Computed values

Crystal & Case & Functional & Remark & Thermodynamic threshold energy at 0 K [eV] \\
\hline
gas-phase dissociative electron attachment e⁻ + GeCl3(dmae) → GeCl2(dmae) + Cl⁻ & dmae: 2-dimethylaminoethoxo & ωB97M-V//ωB97X-D3(BJ) & not checked against measurements & -0.01 \\